Compound	Space group	System	experimental value	Theory	Remark	Ionization energy [eV]
TaReS4	Pm	sheet, 2 layers	-	DFT-LDA	doubtful	5.29
fluorite CdF2	-	(111)-oriented surface, film thickness 19.0 Å	CdF2 (Fm-3m): ionisation energy 11.7 eV (photoemission threshold, UPS)	revPBE+D3(BJ)	-	8.13
ZrTiO4	Pc	(010) surface, 4.9 Å film	-	DFT-LDA	-	8.00
ordered Ga0.8Al0.2As	R3m, rhombohedral	(11-20)-oriented surface, film thickness 8.1 Å	-	r2SCAN meta-GGA	-	5.31
matlockite-type PbFBr	-	freestanding sheet, 1-layer	-	HSE06@PBE	-	7.84
ZrSn2SeS5	-	freestanding sheet	-	rSCAN	doubtful	6.78
β-GaSe	-	freestanding sheet, N = 3 layers	GaSe (phase not stated): ionisation energy 5.4 eV	PBE+D3(BJ)	-	5.30
Ge2Sb2Te5	Cm, monoclinic	(010)-oriented surface, film thickness 6.0 Å	-	DFT-LDA	-	4.60
CdBiO2Cl	-	neutral Bi vacancy in a sheet, 20-atom cell	-	RPBE+D3	doubtful	5.96
ordered GaTe0.5Se0.5	P3m1, trigonal	freestanding sheet, 1-layer	-	r2SCAN meta-GGA	doubtful	5.71
InS	P6_3/mmc, hexagonal	freestanding sheet, N = 2 layers	-	PBE+D3(BJ)+SOC	-	6.12
ordered GaTeCl0.5I0.5	P2/m, monoclinic	freestanding sheet, N = 2 layers	-	HSE06@PBE	-	6.23